NiSi [Pnma], interstitial P by RPBE + defect scattering theory (remark: not checked against measurements; a host atom left its site as it relaxed) -> Tr(Δρ0)/(3c) (c → 0) 31.1 μΩ cm per at.%
Al3 Sc1 (1 1 2), L12 structure, unreconstructed, vicinal to (111), lowest-energy edge termination in PBEsol at midway chemical potentials, whose least coordinated atom is Sc with 7 neighbours, with 0.33 more Sc atoms per period than the crystal and its terraces would have by r2SCAN+rVV10 on rescaled PBEsol geometries (remark: not checked against measurements) -> surface energy per unit area (chemical potentials midway between the pure elements' limits) 1.63 J/m^2
TMCS on bare W(110), coverage 0.88 × 10¹⁴ cm⁻², molecular state by vdW-DF2 (remark: at best metastable, as a reacted form is lower in r2SCAN+rVV10) -> shortest interfacial Cl-W bond, adsorbate Cl to substrate W 3.01 Å
rutile SnO2 [P42/mnm], interstitial F, with the pure elements as reservoirs by HSE06 hybrid DFT (remark: a lower state may be missing; not checked against measurements) -> formation energy in the -1 charge state with the Fermi level at the valence band maximum 3.38 eV
solid Si6O7Cl10 (SMILES Cl[Si]1(Cl)O[Si](Cl)(Cl)O[Si]2(Cl)O[Si](Cl)(Cl)O[Si](Cl)(Cl)O[Si](Cl)(O1)O2), crystal of discrete molecules packed in P21/m, 2 f.u. in the primitive cell by rev-vdW-DF2 (remark: this method missed its lab check on differences between like compounds; this functional's sublimation energies depend on the pseudopotentials) -> sublimation energy at 0 K without ZPE 143.5 kJ/mol, ΔH_subl at 298 K (est., static energy less 2RT) 138.5 kJ/mol, cohesive energy of the crystal relative to unrelaxed molecules 149.7 kJ/mol, ΔE_intra (crystal conformation → relaxed gas-phase conformation) -6.2 kJ/mol
single Fe adatom on the bare Ti termination of TiN(111) by RPBE (remark: the same calculation in r2SCAN+rVV10 missed its lab check on barriers; functionals disagree on its spin; the slab's magnetism may be an artefact) -> activation energy for adatom hopping along the easiest direction 0.131 eV
electron attachment to an isolated Ir(CO)₂(NO) molecule with dissociation into neutral Ir(CO)₂ and the NO⁻ anion by CCSD(T)//ωB97X-D3(BJ) (remark: not checked against measurements; some of this molecule's thresholds have a large triples correction) -> thermochemical threshold at 0 K 2.10 eV
Si, C_Si–Nᵢ center, charge 0, spin 1/2, about C1 symmetry, nucleus: Si with 4 Si at 2.32 to 2.41 Å, 2.37 Å from the atom with the most spin by PBEsol on HSE06 geometries -> site spin magnetisation (Voronoi-cell integration) 0.041 electrons
gaseous PtOF2, name: difluorooxoplatinum by CCSD(T)//ωB97X-D3(BJ) (remark: not checked against measurements) -> IP_vert 11.66 eV, AIE 10.84 eV, VEA 3.33 eV, adiabatic electron affinity Eea 3.95 eV, vertical photodetachment energy of the anion 4.25 eV
ordered Hf₀.₅Zr₀.₅O₂ [Pc], Fe_Hf defect, polar orthorhombic phase, Hf and Zr in alternate (001) planes, charge +2, spin 2, about C1 symmetry, nucleus: Zr with 7 O at 2.01 to 2.35 Å, 3.28 Å from the atom with the most spin by DD-PBE0 on HSE06 geometries (remark: hardly checked against measurements for such a metal; a lower, rearranged state exists; the ground state is unsure; the isotropic part lacks core polarization) -> axial hyperfine parameter b of ⁹¹Zr (defined by A∥ = a + 2b) -0.62 MHz
Si-terminated fluorite CoSi2(111) roughened by 0.5 monolayer of its own atoms on random lattice sites, ensemble average of 2 samples, bulk truncated with the top layer 0.77 Å above the next (Co) layer, lateral cell area 147 Å² by LAK + Boltzmann transport (remark: the same calculation in r2SCAN missed its lab check on pure metals; a lower electronic state was found but not used) -> diffusivity of surface scattering, 1 - p (0 if perfectly specular) 0.783, slope of film resistivity versus inverse thickness per surface, thick-film limit 14.91 μΩ cm nm
the Σ3 (11-1)/(-1-15)[1-10] asymmetric tilt grain boundary in rock-salt TiC by r2SCAN meta-GGA (remark: not checked against measurements) -> separation energy 4.16 J/m^2
gas-phase reaction CH2F2 → CHF2 + H by rev-vdW-DF2//PBE0-D3(BJ) (remark: not checked against measurements) -> ΔrH(298 K) 414.1 kJ/mol
O vacancy near the interface of amorphous HfO₂ on single-layer WS₂, z = 5.2 Å into a-HfO₂ (z = 0 at interface 1), bonding neighbors: 4 Hf by TASK (remark: one site in one model; shallow levels aren't counted; includes a wider rearrangement of the stack; a lower structure may be missing) -> thermodynamically stable charge state over the entire 1L-WS₂ band gap 2 e
atomic fluorine overlayer on the molybdenum/nitrogen-terminated (001) facet of beta-phase Mo₂N, lateral cell area: 1.08 nm² by rev-vdW-DF2 (remark: the surface itself rearranges; may be far too high, as forms that rebuild the surface were set aside) -> work function at a coverage of 22.2 per nm² 7.40 eV, average Bader charge per adsorbate at a coverage of 22.2 nm⁻² -0.55 e
free-standing (101) slab of polar orthorhombic (Pca21) HfO₂ with 8 cation layers, P ∥ c, 4 H₂O(ads) per face, 36 Å² cell by LDA on r2SCAN+rVV10 geometries (remark: not checked against measurements; includes the effect of the field from its faces' net charge; it may have no barrier to the lower form; only metastable) -> slab energy in excess of the bulk crystal and free H₂O at 0 K, divided by the total area of both surfaces -0.798 J/m^2, relative energy (references: bulk monoclinic P21/c and free H₂O, 0 K) -178.1 meV per cation
La1 Li1 Sn2 [Cmcm], structure optimized with r2SCAN, axes chosen so that b > a > c by r2SCAN + Boltzmann transport with a constant mean free path (remark: this method missed its lab check; so anisotropic that a polycrystal's value can lie far from the mean) -> 1/(e·abs(mean RH)) at 295 K 0.395 ×10²² cm⁻³, ratio of Hall mobility to mean free path (in nm) at 295 K 4.93 cm² V⁻¹ s⁻¹
β-Ga2O3 [C2/m], Hg on Ga's site, in its lowest form at each charge by r2SCAN meta-GGA (remark: not checked against measurements) -> E(0/-) - E_VBM 1.02 eV, pressure coefficient of ε(0/-1) − EV 16 meV/GPa, pressure coefficient of EC − ε(0/-1) 29 meV/GPa
N at the coincidence interface of Ir(111) with N-terminated wurtzite AlN(000-1), area per solute 0.77 nm², supercell with 4:3 surface cells, rotation angle 30°, in-plane strains in AlN of 1% and 1% by DFT (PBEsol) (remark: not checked against measurements; an idealized interface, with no sites tried inside the AlN) -> impurity segregation energy at the preferred site with respect to an interstitial position in bulk Ir (negative = exothermic) -1.90 eV
gaseous ReI2, name: rhenium diiodide by ωB97X-D3(BJ) -> Hirshfeld charge of the rhenium atom 0.35 e, charge on each iodine atom by Hirshfeld partitioning -0.17 e, spin population (Hirshfeld) of the rhenium atom 4.50, Hirshfeld spin density on each iodine atom 0.25
aqueous cleavage of the Si-N bond of SiF3-NHSiH3 (a cluster model of silicon nitride) by water (helped by NH4⁺), 3 extra explicit H2O, [etchant] = 1 M, associative pathway by r2SCAN-D4/SMD//B3LYP-D4 (remark: this method missed its lab check) -> Gibbs free energy of the reactant complex relative to the separated reactants at 25 °C 23.8 kJ/mol, G_rel of the 1st TS (forming Si–O bond, 25 °C, zero at separated reactants) 29.8 kJ/mol, ΔG of the first intermediate (adduct) vs. separated reactants at 25 °C 11.0 kJ/mol, Gibbs free energy of the second intermediate (adduct) relative to the separated reactants at 25 °C 17.6 kJ/mol, Gibbs energy ΔG at 25 °C of the third intermediate (an adduct) referenced to infinitely separated reactants -17.2 kJ/mol, product-complex free energy at 25 °C, referenced to the free reactants -47.3 kJ/mol
clean Ru(0001), reaction Ru(dmbd)(CO)3 → Ru(dmbd)(CO)2* + CO* (Ru(dmbd)(CO)3 = tricarbonyl(2,3-dimethylbutadiene)ruthenium) at a full inhibitor layer of acetic acid (bound by AcOH → C2H3O2* + ½ H2; 7.6 per nm²), less one molecule per cell,, slab cell with a surface area of 1.57 nm² by r2SCAN+rVV10 (remark: not checked against measurements; a spectator ligand has slipped on or left its metal; the inhibitors move aside, over an unknown barrier) -> final-state energy with products adsorbed, relative to reactants at infinite separation 0.70 eV
vertical heterostructure of one SnSe₂ monolayer on one polar α-In₂Se₃-type In₂S₃ monolayer, (1×1)/(1×1) heterostructure, polar layer lattice-matched by strain and polarized away from the SnSe₂ on its six-coordinate side by rev-vdW-DF2 (remark: not checked against measurements) -> valence band maximum of SnSe₂ relative to the vacuum level below the polar layer -4.814 eV, CBO (SnSe₂ CBM minus polar-layer CBM) 0.423 eV, SnSe₂ CBM referenced to the vacuum level on the polar-layer side -4.083 eV
a-SiO₂ (1 OH per 6 Si, Si₃₆O₇₅H₆ supercell), one H2 molecule, min.-energy site, 1 cell, d(center–nearest atom) = 2.91 Å in pristine glass, min. contact d(H···H) = 2.71 Å by r2SCAN on r2SCAN+rVV10 geometries (remark: not checked against measurements; the glass is a bond-switching model) -> incorporation energy relative to the isolated gas species (negative if bound) -0.04 eV